Calculated properties

gaseous Ru(PhEt)(C4H6), name: (butadiene)(ethylbenzene)ruthenium by G0W0@ωB97X-D3(BJ)//ωB97X-D3(BJ) (remark: not checked against measurements) => electron binding energy of occupied level 13, numbered downward from the highest with degenerate levels taken together 15.0 eV, electron binding energy of occupied level 14, numbered downward from the highest with degenerate levels taken together 15.3 eV, electron binding energy of occupied level 15, numbered downward from the highest with degenerate levels taken together 15.8 eV, electron binding energy of occupied level 16, numbered downward from the highest with degenerate levels taken together 16.1 eV, electron binding energy of occupied level 17, numbered downward from the highest with degenerate levels taken together 17.0 eV, electron binding energy of occupied level 18, numbered downward from the highest with degenerate levels taken together 17.5 eV
hexagonal tantalum nitride in No. 189, Co diffusion by exchange with a vacancy, on the Ta sublattice, in a pair with one Ta vacancy by r²SCAN (remark: not checked against measurements; may not be converged with the cell's size) => E_b(solute–vacancy), with E_b > 0 for attraction -0.27 eV
palladium incorporated at one Si lattice site 5.1 Å beneath the PtSi(011) surface (Si-terminated), lattice parameters b < a < c by rev-vdW-DF2 (remark: this method missed its lab check on pure metals) => ΔE_sub (Pd from Pd(s), Si to Si(s)) 0.94 eV
dissociation of adsorbed HI into adsorbed H and I on Mo(110) with 1.7 preadsorbed C6H6 per nm², simulation cell of 1.75 nm² in the surface plane by RPBE//rev-vdW-DF2 (remark: not checked against measurements) => ΔE_rxn (species adsorbed separately) -2.35 eV
Ta4N5 in I4/m, Mg on Ta's site by RPBE on r²SCAN geometries (remark: not checked against measurements) => solution energy of Mg relative to bulk Mg and bulk Ta 0.15 eV
cubic ruthenium monosilicide in No. 221, Mn diffusion by exchange with a vacancy, on the Ru sublattice, in a pair with one Ru vacancy by RPBE on r²SCAN geometries (remark: not checked against measurements) => E_b(solute–vacancy), with E_b > 0 for attraction -0.05 eV
a parallel bilayer of Bi2Se3 in AbCaB AbCaB stacking, sites lettered from the bottom, anions in capitals by DFT-LDA (remark: not checked against measurements) => energy relative to AbCaB CaBcA stacking 64.53 meV per unit cell, interlayer spacing d (between the facing atomic planes) 2.734 Å, interlayer shear mode frequency in the rigid-layer approximation 9.0 1/cm, out-of-plane rigid-layer mode frequency 21.7 1/cm
gas-phase protolysis SiH3N(CH3)2 + (CH3)3CNH2 → SiH2(N(CH3)2)(NHC(CH3)3) + H2 by transition-state theory with Eckart tunneling on ωB97M-V//ωB97X-D3(BJ) (remark: this method missed its lab check on rates) => log10 k_HPL at 100 °C (k in cm³/molecule/s) -34.5, log10 k_HPL at 200 °C (k in cm³/molecule/s) -30.8, log10 k_HPL at 300 °C (k in cm³/molecule/s) -28.3, log10 k_HPL at 400 °C (k in cm³/molecule/s) -26.5
amorphous Ga-Zn oxide (Ga:Zn = 5:1), O atom (bonded to 2 Ga at 1.79 to 1.81 Å), defect-free, quenched sample 3 by HSE06 on r²SCAN geometries (remark: such values missed their lab check; a learned potential made the glass) => ¹⁷O quadrupole coupling C_Q (eQV_zz/h) -5.71 MHz
cubic scandium oxide in No. 206, F–Zr complex (F_O–Zr_Sc), charge -2, on the Sc site with 6 O at 2.08 to 2.16 Å, atom: F with 3 Sc at 2.15 to 2.28 Å, 1 Zr at 2.62 Å and 4 O at 2.68 to 2.77 Å, part of the defect by PBEsol ΔSCF on r²SCAN geometries (remark: such values missed their lab check, which had only other elements) => F 1s BE shift referenced to the fluorine-on-oxygen defect with charge +1 -1.28 eV
tetragonal Nb4N3 in No. 139, K diffusion by exchange with a vacancy, on the Nb sublattice, in a pair with one Nb vacancy by PBEsol on r²SCAN geometries (remark: not checked against measurements; the host rearranges differently round the pair and the lone vacancy) => E_b(solute–vacancy), with E_b > 0 for attraction 0.34 eV
orthorhombic silicon carbodiimide nitride in No. 41, N-site H, substitutional site 8b, coordination number 1 with C ligands, mean bond length at the site 1.21 Å by DD-RSH-CAM => closest hydrogen–silicon distance, charge state -3 1.47 Å, H off-site displacement, q = -3 0.96 Å, closest hydrogen–silicon distance, charge state -4 1.49 Å, H off-site displacement, q = -4 0.94 Å
monoclinic ZrO2 in P21/c, C on O's site next to Y on Zr's site, charge 0, spin 1/2, on the O site with 3 Zr at a mean 2.09 Å, about C1 symmetry, nucleus: O with 1 C at 1.44 Å and 3 Zr at 2.24 to 2.26 Å, 1.44 Å from the atom with the most spin by DD-PBE0 on HSE06 geometries => isotropic hyperfine interaction with the oxygen-17 nucleus -8.77 MHz, uniaxial hyperfine constant b of the oxygen-17 nucleus (A∥ = a + 2b) -12.2 MHz, oxygen-17 quadrupole coupling constant (QCC) -7.15 MHz, net unpaired spin inside the atomic Voronoi polyhedron 0.075 electrons
Mo(N(CH3)2)4/Si2H6 thermal ALD of Mo5Si3 on Si-terminated Mo5Si3(110), doses: 10 Pa for 2 s then 100 Pa for 10 s, with 5 s purges by a mean-field microkinetic model on rev-vdW-DF2 (worse than guessing on published processes) (remark: this model missed its lab check; growth from the precursor alone may be false; the model has no sink for the precursor's carbon, so any that stays limits growth; saturation is unsure, as dense layers rebuild the surface; no growth of Mo5Si3, with solid C favoured; that may be false, as this functional puts deposition too far uphill; the precursor alone deposits more if its residues can form a compound; not yet steady) => net areal density of Mo atoms added per cycle at 300 °C 0.044 atoms/nm², net areal density of Si atoms added per cycle at 300 °C 0.088 atoms/nm², net areal density of Mo atoms added per cycle at 400 °C 0.11 atoms/nm², net areal density of Si atoms added per cycle at 400 °C 0.21 atoms/nm²
amorphous In-Ga-O with In:Ga = 3:1, Ga atom (bonded to 4 O at 1.81 to 1.91 Å), no defects, quench #6 by HSE06 on r²SCAN geometries (remark: such values missed their lab check; a learned potential made the glass) => ⁷¹Ga quadrupole coupling C_Q (eQV_zz/h) -25.8 MHz
Ga_As defect near the Al2O3-on-In0.5Ga0.5As(110) interface, 5.1 Å from interface 1 toward the In0.5Ga0.5As bulk, top (110) In0.5Ga0.5As/Al2O3 boundary, bonds to 2 Ga + 2 In by r²SCAN (remark: one site in one model; shallow levels aren't counted) => lowest-energy charge state with the Fermi level at the In0.5Ga0.5As valence band edge 0.00 e, most stable defect charge when the Fermi energy is at the bottom of the In0.5Ga0.5As conduction band -1 e
initially clean Ge(100)-p(2×2) (asymmetric dimers) with 4.7 Br/nm² added, recoil ejection of Br from the surface, Br knocked outward at 0° to the surface normal, no atom higher, 1 Br-Ge bond to the substrate, 1.28 nm² supercell at 0 K by RPBE on r²SCAN geometries (remark: the same calculation in r2SCAN missed its lab check on differences between elements' cohesive energies) => rigid dissociation energy for loss of neutral Br (no atoms relaxed) 2.68 eV
the reaction AlH(N(CH3)3)* → AlH* + N(CH3)3* on Al-terminated Ni2Al3(10-11) by optB88-vdW//rev-vdW-DF2 (remark: the same calculation in rev-vdW-DF2 missed its lab check) => activation barrier relative to the adsorbed reactant 0.65 eV
clean monoclinic HfO2(001) slab, surface Hf atom (bonded to 6 O; 0.8 Å below the adsorbate-free surface's top heavy atom) beside intact adsorbed SiMe3Cl, at a coverage of 0.95/nm² by PBEsol ΔSCF on r²SCAN+rVV10 geometries (remark: its lab check passed, but had no case like this; the surface is metastable, as it has a lower form; at best metastable, as a reacted form is lower; a bond of the surface opens; less sure for a transition metal in a compound) => XPS chemical shift of Hf 4f7/2 from the substrate component -0.18 eV
gas-phase ion-pair formation e⁻ + TiCl3(hmds) → TiCl3⁻ + hmds⁺ (rearranged) + e⁻, hmds: bis(trimethylsilyl)amido by PBE0-D3(BJ)//ωB97X-D3(BJ) (remark: not checked against measurements) => thermochemical threshold E_th(0 K) 7.26 eV
cubic iridium in No. 225, randomly distributed substitutional Nb on Ir sites, 2.9 for every 100 atomic sites of the perfect crystal by GGA-PBEsol => typical Nb–Nb nearest-neighbor distance 4.51 Å, typical d_NN(Nb→Ir) 2.69 Å, typical Ir–Ir nearest-neighbor distance 2.69 Å
a single Ru adatom at an A step (with a square microfacet), with Si in every third site of its edge, of Ru(0001) by r²SCAN+rVV10 (remark: this method missed its lab check on barriers; functionals disagree on its spin; the slab's magnetism may be an artefact; the added element's arrangement is assumed) => E_a for hopping on the upper terrace 0.523 eV, energy barrier for hops parallel to the step, at its lower edge 1.165 eV, step-descent barrier by hopping, from the upper step edge 0.769 eV, Ehrlich–Schwöbel barrier via hopping (saddle-point energy at the step minus that on the terrace) 0.351 eV, energy barrier for an adatom at the upper step edge to descend by exchange with a step-edge atom 0.331 eV, E_ES (exchange), descent saddle relative to terrace saddle -0.088 eV
zinc-blende GaAs in F-43m, interstitial N, net spin 0 μB at charge +1 and 1 μB at charge 0, in a metastable form at charge +1 by DD-r²SCAN (remark: one charge would lose its carrier to a band; such barriers missed their lab check, and real ones can be far lower) => classical barrier for hole capture at charge state 0 (configuration-coordinate diagram) 0.03 eV, nonradiative hole capture barrier in the Marcus approximation, charge state 0 before capture 0.03 eV
A-lanthanum oxide, Al–vacancy complex (Al_La–V_O), charge 0, at a 4-fold site of O, C1 but nearly Cs symmetry, local vibrational mode: the highest of 2, mainly a stretch of O-Al by HSE06 at r²SCAN's lattice (remark: its lab check passed, but had no case like this; may lie within the host's longitudinal optical band) => harmonic vibrational frequency 579 1/cm
the reaction CH3OH* → CH3O* + H* on Al-terminated NiAl(100) by harmonic transition-state theory on rev-vdW-DF2 (remark: this method missed its lab check on barriers) => log10 k_fwd (s⁻¹) at 200 °C 12.0, log10 k_fwd (s⁻¹) at 300 °C 12.1, log10 k_fwd (s⁻¹) at 400 °C 12.3, log10 of the site-normalized backward rate constant in s⁻¹ at unit coverages, 300 °C -1.6, common logarithm of the reaction probability per molecule striking the surface from the gas at 300 °C 0.0
clean NiO(100), etch step SOCl2(g) → Cl (on 1 Ni) + SOCl (on 2 Ni and 1 O), with the surface's Ni-O parted (SOCl2 breaking its S-Cl bond), lateral cell area of 1.38 nm² by r²SCAN+rVV10 (remark: no Hubbard U) => ΔE_ZPE for the reaction, from isolated reactants to product 0.03 eV
amorphous mixed oxide of indium, gallium and zinc in the atomic proportions 5:1:3, O atom (of a hydroxyl; neighbours Zn at 1.98 Å (which has 4 O), In at 2.23 Å (6 O); H at 0.980 Å; 0.98 Å from the defect) at interstitial H (charge -1; as a hydroxyl; nearest metals Zn at 2.4 Å, Zn at 2.5 Å, In at 2.7 Å, In at 3.0 Å and Zn at 3.1 Å) by r²SCAN ΔSCF (remark: a learned potential made the glass; it may ionize in a larger cell; metals trap two of the electrons, and in HSE06 such forms are almost never as stable as charge +1; without the cell's charged background, about 0.2 eV higher per unit of positive charge) => oxygen 1s core-level binding energy minus its mean value in the film without defects 0.56 eV
a parallel bilayer of CdI2-type ZnBr2 on GaSe sliding from AbbA BcA to AbbA CaB stacking, sites lettered from the bottom, anions in capitals, strained to a common lattice by DFT-LDA (remark: not checked against measurements) => peak interlayer shear stress (out of AbbA BcA stacking) 246 MPa
sinoite (disilicon dinitride oxide), Si-site Bi, charge -2, spin 1/2, about C1 symmetry, nucleus: Bi with 1 O at 2.08 Å and 1 N at 2.24 Å, part of the defect and with the most spin by HSE (remark: this charge is never the stable one; the isotropic part lacks core polarization) => bismuth-209 hyperfine principal value, smallest by magnitude 92.4 MHz, intermediate-magnitude principal value of the ²⁰⁹Bi hyperfine tensor -2279 MHz, ²⁰⁹Bi A_zz (principal hyperfine value of largest magnitude) -2287 MHz
alpha-alumina, Ir interstitial defect, charge +1, atom: Al with 4 O at 1.76 to 1.97 Å and 1 Ir at 2.20 Å, 2.2 Å from the defect by r²SCAN => net Bader charge on Al in the ground state 2.43 e, shift in the QTAIM atomic charge of Al from its value in the defect-free crystal -0.08 e
clean GaAs(111)B-2×2, neutral Te atom on As's site, 1.66 nm² cell by r²SCAN+rVV10 => mean length of the Te atom's bonds to the host (in an adatom's place) 2.78 Å, ⟨d(Te–host)⟩, top layer, threefold site 2.65 Å, avg. Te-host bond length (Te in atomic layer 3) 2.70 Å, average tellurium–host bond distance in the fifth atomic layer 2.70 Å
isolated slab with 6 metal-atom layers built from bulk ferroelectric Pca21 HfO2 in the (111) orientation, polar axis c, with 1 × (OH⁻ added on the positive face and H⁺ added on the negative face), doped with 1 Si for Hf per 45 Å² cell, dopants in the outermost cation layer at the polarization's positive face by PBEsol on r²SCAN+rVV10 geometries (remark: not checked against measurements) => solution energy with α-cristobalite consumed and monoclinic HfO2 released 0.793 eV per Si